Within PET-OMAD-S+D3(BJ) (machine-learned potential), As4OS3 (No. 1) (-1.5% isotropic strain within the (001) plane) (remark: without LO-TO splitting) is found to have a maximum zone-center phonon frequency (no LO-TO splitting) of 527 cm^-1. ordered In0.4Ga0.6As0.8Sb0.2 (No. 8) (in the In2Al3As4Sb lattice) was studied in GGA-PBEsol (remark: without LO-TO splitting), where its maximum zone-center phonon frequency (no LO-TO splitting) equals 250 cm^-1. Au2AgAl (P4/mmm) was studied in optB88-vdW (remark: doubtful: it includes the strain energy of another functional's geometry), where its ΔE_f equals -0.24 eV/atom. Within r²SCAN+rVV10, S5SbScSn2 (No. 160) is found to have a polycrystalline shear modulus in the Voigt-Reuss-Hill approximation of 16.21 GPa, a Hill Young's modulus E_H of 41.10 GPa, a second-order elastic constant C11 of 83.93 GPa, a second-order elastic constant C12 of 29.28 GPa and a second-order elastic constant C13 of 16.11 GPa.